Calculated properties

At the HSE06 on r2SCAN geometries level, an O atom (neighbours Ga at 1.87 Å (which has 4 O), Zn at 1.99 Å (4 O), In at 2.09 Å (4 O), Zn at 2.28 Å (5 O); 3.78 Å from the defect) at an O vacancy holding one H (charge 0; as H on metal; the missing O was bonded to 2 In and 2 Zn; nearest metals In at 1.9 Å, Zn at 2.0 Å, Zn at 2.2 Å, In at 2.7 Å and Zn at 3.5 Å) in amorphous indium gallium zinc oxide with an atomic ratio of In:Ga:Zn = 1:1:2 (remark: a learned potential made the glass; this form is never the stable one in HSE06) shows a N_s↑ − N_s↓ in the atom's PAW sphere of 0.005 electrons and a p-projected spin density integrated over the atomic PAW sphere of 0.048 electrons.

According to hybrid DFT (HSE06), an O atom (bonded to 2 Si at 1.60 to 1.67 Å with an angle of 135°; 1.6 Å from the defect's centre; 0.1 Å into the Si from the Si/SiO2 interface at the channel's lower face) at a Si dangling bond (backed by two Si and one O) (charge +1; 1.0 Å into the Si from the Si/SiO2 interface at the channel's lower face) in a stack of Al-doped HfO2/SiO2 on Si(001) (remark: one small model of the interface) has an O IAO charge (ground state) of -0.85 e.

According to HSE06 on r2SCAN+rVV10 geometries, Sb-substituted polar orthorhombic ZrO2 with Sb on 18.8% of cation sites and 4.69% of the O sites vacant to compensate it (zero external stress, single Zr26Sb6O61 SQS cell, lowest-lying free (unconstrained) switching path found, 32-f.u. cell) has a calculated energy band gap (at the transition state) of 3.2 eV.

At the r2SCAN+rVV10 level, polar orthorhombic (Pca21) Hf0.5Zr0.5O2 with La on 3.12% of the cation sites, Sc on 3.12% of the cation sites and compensating vacancies on 1.56% of the O sites (stress-free, one quasi-random Hf15Zr15LaScO63 cell) shows an effective coordination number around La of 6.4, an average bond length of La of 2.397 Å, an effective coordination number around Hf of 6.7, an average bond length of Hf of 2.129 Å, an effective coordination number around Zr of 6.6 and an average bond length of Zr of 2.143 Å.